formula; system; theory; remark; lattice parameter fixed to that of the isolated monolayer [Å]; interlayer binding energy per van der Waals gap [meV/Å²]; out-of-plane potential difference (top minus bottom, in vacuum) [mV]; out-of-plane 2D polarisation (positive upwards) [pC/m]
a 5-layer stack of BN in Ab Bc Cb Ac Cb stacking; sites lettered from the bottom, anions in capitals; rev-vdW-DF2; not checked against measurements; 2.509; 21.26; 133.7; 1.184